| Compound | Space group | Case | Functional | Work function [eV] |
|---|---|---|---|---|
| rhombohedral InHf2C | R3m, no. 160 | (11-20) facet, 6.6 Å film | HSE | 3.49 |
| tetragonal InRh3Mg2 | P4/mmm, no. 123 | (110) facet, 6.6 Å film | SCAN+rVV10 | 4.49 |